HSE06 hybrid DFT run on single O vacancy in the near-interface region of an amorphous SiO2/(010)-oriented β-Ga2O3 structure, 5.8 Å from interface 1 in a-SiO2, coordinated by 2 Si (remark: one site in one model; this method missed its lab check) finished: isotropic part of the 29Si hyperfine tensor at the atom with the largest spin, charge state +1 = -1108.0 MHz
HSE06 hybrid DFT run on silicon substituted for carbon near the interface of SiO2 with the (1-100) face of 4H-SiC, a-SiO2 side, 0.2 Å from interface 2, local coordination 1 O + 3 Si (remark: one site in one model; this method missed its lab check) finished: isotropic part of the 29Si hyperfine tensor at the atom with the largest spin, charge state -1 = -489.8 MHz
HSE06 hybrid DFT run on Si monovacancy in the vicinity of the Si0.75Ge0.25(110)/SiO2 interface with Si0.75Ge0.25 biaxially strained to the Si lattice parameter, 8.7 Å from the interface 1 plane, in Si0.75Ge0.25, coordinated to 4 Si (remark: one site in one model; this method missed its lab check) finished: isotropic part of the 29Si hyperfine tensor at the atom with the largest spin, charge state -1 = -399.7 MHz
HSE06 hybrid DFT run on interstitial H near SiO2-covered polar faces of GaN, amorphous SiO2 side of interface 1, 1.8 Å in, GaN Ga face (0001), bonds to 1 O when q = +1, to 1 Si when q = -1 (remark: one site in one model; the H stays a proton, with its electrons on the stack's own atoms; this method missed its lab check) finished: isotropic part of the 29Si hyperfine tensor at the atom with the largest spin, charge state 0 = -734.1 MHz